Calculated properties

When Bi<sub>2</sub>PbTl (P4/mmm) is calculated with r2SCAN meta-GGA, the net spin moment is 0.00 Bohr magnetons per atom.
When Zn<sub>2</sub>MgO<sub>3</sub> (Imm2) is calculated with r2SCAN meta-GGA, the net spin moment is 0.00 Bohr magnetons per atom.